Simulation summary

Heusler Cu₂GaSc (Fm3̄m), hafnium-on-scandium substitution, 1/8 substitution by rev-vdW-DF2 (remark: doubtful: it includes the strain energy of another functional's geometry) -> substitution energy 0.24 eV
As₃BiGa₄ (C2), aluminum-on-gallium substitution (next to 2 As and 2 Bi), 1/24 substitution by DFT-PBEsol -> substitution energy -0.04 eV
Ti2MoC2Si (P63mc) by DFT-r2SCAN -> lattice constant a 3.072 Å, lattice constant c 17.39 Å
As₃Cd₄Na (R3̄m), (112̄0) facet, film 4.4 angstroms in thickness by DFT (LDA) -> ionization energy 4.62 eV
ordered W₀.₈₇₅Mo₀.₁₂₅N (P2), neutral molybdenum on the tungsten site (site 3 of 4), 32-atom simulation cell by DFT-r2SCAN -> mean outward shift of the defect site's first shell of neighbours 0.038 Å, largest shift of a host atom 0.047 Å
MnCuGa (P-62m) by vdW-DF-cx -> density of states within about 0.2 eV of the Fermi level 0.604 states/eV per atom, spin polarisation near the Fermi level -36.39 %, largest spin moment on one atom 3.240 μB
CGaMo₂ (R3m), manganese-on-molybdenum substitution (site 1 of 2), 12.5% Mn-doped by DFT-PBEsol -> lattice constant a 2.998 Å, lattice constant c 19.64 Å, mean distance from the doped site to its 3 nearest neighbours 2.001 Å, change in volume per atom -1.454 %
Pb2Sn2S3Te (P-1) by DFT-HSE06 (remark: doubtful: it includes the strain energy of another functional's geometry) -> formation energy -0.40 eV per atom
MoRuV (P4/nmm), chromium-on-vanadium substitution, 1/8 substitution by DFT-PBEsol -> density of states within about 0.4 eV of the Fermi level 0.829 states/eV per atom
BaGeIr (P4/nmm), (100) facet, film 4.2 angstroms in thickness by DFT-r2SCAN -> surface energy 0.85 J/m²
Ca₂Mg₅Y (I4/mmm), (100) facet, film 8.0 angstroms in thickness by DFT (LDA) -> work function 3.45 eV
Al₂InP₂Sb (Imm2), (010) facet, film 12.4 angstroms in thickness by r2SCAN+D3(BJ)-ATM -> calculated smallest direct gap 0.769 eV
As₂HgSn (I4̄2d), neutral interstitial helium atom, supercell size: 32 atoms, reference: pure elements by DFT-HSE06 (remark: doubtful: it includes the strain energy of another functional's geometry) -> formation energy 0.62 eV
Pd₂Se₂Y₇ (Imm2), (010) facet, film 15.2 angstroms in thickness by DFT-HSE06 (remark: doubtful: it includes the strain energy of another functional's geometry) -> surface energy 1.39 J/m²
Co₂GaHf (P6₃/mmc), neutral gallium self-interstitial, supercell size: 32 atoms, reference: pure elements by DFT-r2SCAN (remark: doubtful: the cells may be in different spin or electronic states, so their differences needn't come from the stated change) -> formation energy -2.46 eV
Hf4SnS10 (C2/m) by rev-vdW-DF2 -> hole mass (harmonic mean over directions) 0.740 m_e
HgPH3 (P21/m), sheet, 3 layers by DFT (LDA) -> electron affinity 3.08 eV
CaGePRh₂ (I4mm), (100) facet, film 4.0 angstroms in thickness by DFT-PBEsol -> density of states within about 0.2 eV of the Fermi level 0.566 states/eV per atom
BiNbTiZr₅ (Amm2) by r2SCAN+SOC (remark: doubtful: the cell and its end members may not have kept one structure) -> energy of mixing from Ti6NbBi and Zr6NbBi in the Amm2 structure 3.038 meV/atom
B1 SSc, selenium-on-sulfur substitution, 6.25% Se-doped by DFT-r2SCAN (remark: doubtful: the k-mesh, or the interpolation on it, may be too coarse) -> mean distance from the doped site to its 6 nearest neighbours 2.722 Å
Al₂LaRh, thin (001)-oriented layer, thickness: approx. 11 Å, indexing: ordered cell by DFT-PBEsol -> work function 3.93 eV
I₃RbZn (C2/m) by DFT-HSE06 -> volume 45.0 Å³ per atom
Zr6ZnN (P-1), Nb substituting for Zr (13-fold site), 1 in 18 by DFT-PBEsol -> substitution energy 0.52 eV
CrMn₂Ni (Fm3̄m) by DFT-PBEsol (remark: doubtful) -> volume 11.2 Å³ per atom